First-principles data

r2SCAN+rVV10 gives Ag5Te4 in I4/m a net moment of 0.00 μB/atom. r2SCAN+U predicts that Cu6CrO8 in Fm-3m has a net moment of 0.00 μB/atom. r2SCAN+D4 predicts that ScSbTe3 in Pnma has a net moment of 0.00 μB/atom. r2SCAN+rVV10 predicts that stannite-type ZnCu₂GeTe₄ has a net moment of 0.00 μB/atom. r2SCAN+rVV10 predicts that Pd2PbBi in Cm has a net moment of 0.00 μB/atom. r²SCAN predicts that Pt₂Y in #74 has a net moment of 0.00 μB/atom. r²SCAN predicts that NbNiAl in Amm2 (remark: the magnetic order is undecided) has a net moment of 0.22 μB/atom. r²SCAN gives CaLaCuFeO6 in Pc a net moment of 0.20 μB/atom. r²SCAN predicts that Th3Bi2N2 in C2/m has a net moment of 0.00 μB/atom. r²SCAN predicts that Bi₄Au₃Pr₃ in #220 (remark: 4f moments left out) has a net moment of 0.00 μB/atom. r²SCAN predicts that ScNi3Ge2 in P63/mmc has a net moment of 0.00 μB/atom. r²SCAN gives Ni₅Co₂Hf₂ in #12 (remark: the magnetic order is undecided) a net moment of 0.00 μB/atom. r²SCAN predicts that ZnSO₄ (anhydrous zinc sulfate) in #62 has a net moment of 0.00 μB/atom. r2SCAN+D4 gives rock salt yttrium monobismuthide in #225 a net moment of 0.00 μB/atom. r²SCAN gives CeSrH₄ in #123 (remark: the magnetic order is undecided) a net moment of 0.24 μB/atom. r²SCAN gives Ta₂TeS₂ in #11 a net moment of 0.00 μB/atom. r²SCAN predicts that Be₁₅Ni₂Ti₂ in #166 has a net moment of 0.00 μB/atom. r²SCAN predicts that Cs₂SiS₃ in #12 has a net moment of 0.00 μB/atom. r²SCAN predicts that NbLuSr₂O₆ double perovskite has a net moment of 0.00 μB/atom. r²SCAN predicts that Sc₂S₃ (discandium trisulfide) in #70 has a net moment of 0.00 μB/atom. r²SCAN predicts that Al₃AuSc₄ in #123 has a net moment of 0.00 μB/atom. r²SCAN gives K₃BrCl₂ in #164 a net moment of 0.00 μB/atom. r2SCAN+rVV10 gives Ni₂TaTe₃ in #11 a net moment of 0.00 μB/atom. r2SCAN+U gives V₃InO₈ in #1 a net moment of 0.17 μB/atom.